{"formula": "NdIrGe", "sg": "Pnma", "xc": "r2SCAN", "permittivity at 633 nm (ε1)": 0.11, "permittivity at 633 nm (ε2)": 14}
{"formula": "K4La3PuO8", "sg": "R-3m", "xc": "r2SCAN", "magnetic moment [μB per atom]": 0.31}
{"formula": "BaCaCuGe3", "sg": "Fmmm", "xc": "r2SCAN", "field gradient Vzz (Ba) [×10²¹ V/m²]": 2.77, "field gradient's asymmetry (Ba)": 0.24, "quadrupole coupling size (Ba) [MHz]": 15.8, "highest NQR line (Ba) [MHz]": 7.98, "field gradient Vzz (Ca) [×10²¹ V/m²]": 0.26, "field gradient's asymmetry (Ca)": 0.39}
{"formula": "RbYZnCl6", "sg": "P-31c", "xc": "r2SCAN+rVV10 shifted to the HSE06 gap", "refractive index at 589 nm (across c)": 1.70, "refractive index at 589 nm (along c)": 1.68}
{"formula": "Hf2CuGa2", "sg": "C2/m", "xc": "r2SCAN", "mean Bader charge (Hf) [e]": 1.41, "mean Bader charge (Cu) [e]": -0.80, "mean Bader charge (Ga) [e]": -1.01}
{"formula": "KMoO3F", "sg": "P2_1/m", "xc": "HSE06", "calculated least direct gap [eV]": 4.78, "calculated band gap with spin-orbit coupling [eV]": 4.74}
{"formula": "Ca4Bi2S", "sg": "I4/mmm", "xc": "r2SCAN+rVV10", "quadrupole coupling size (S) [MHz]": 7.04, "highest NQR line (S) [MHz]": 3.52}
{"formula": "La2YRh9", "sg": "R-3m", "xc": "r2SCAN", "width of hyperbolic range [eV]": 0.00, "mean interband ε2 from 800 to 2500 nm": 54}
{"formula": "Ta2NiSi2", "sg": "C2/m", "xc": "r2SCAN", "permittivity at 633 nm (ε1)": 4.6, "permittivity at 633 nm (ε2)": 20}
{"formula": "CaIrSi2", "sg": "Cmcm", "xc": "r2SCAN", "formation energy [eV per atom]": -0.80}
{"formula": "Ba2PI", "sg": "R-3m", "xc": "r2SCAN+rVV10", "bulk modulus [GPa]": 30}
{"formula": "Y2Bi2O7", "sg": "P2_1", "xc": "r2SCAN", "volume [Å³ per atom]": 14.4}